rhombohedral Ag-Cu-Al compound Ag2CuAl2 [R3m, #160], neutral v_Ag (next to 9 Ag and 3 Cu), 35 atoms per supercell by r²SCAN => average nearest-neighbor outward relaxation at the defect site -0.043 Å, max. displacement of host atoms 0.056 Å
FrLiMgTe2 [I-4m2], neutral Mg-on-Li antisite, 25-atom cell by r²SCAN => average nearest-neighbor outward relaxation at the defect site -0.020 Å, max. displacement of host atoms 0.089 Å